First-principles data

At the LAK on r²SCAN geometries level, a Zn atom (bonded to 4 O; 2.85 Å from the defect) at an O vacancy holding one H (charge -1; as H on metal; the missing O was bonded to 1 In, 1 Ga and 1 Zn; nearest metals Ga at 1.7 Å, Zn at 1.9 Å, Zn at 2.9 Å, In at 3.2 Å and In at 3.6 Å) in a-InGaZnO₄ at a low density of 5.24 g/cm³ (remark: such values missed their lab check; a learned potential made the glass; it may ionize in a larger cell; metals trap two of the electrons, and in HSE06 such forms are almost never as stable as charge +1; the sign means little, as η is near 1) shows a ⁶⁷Zn quadrupole coupling constant (C_Q) of -29.4 MHz.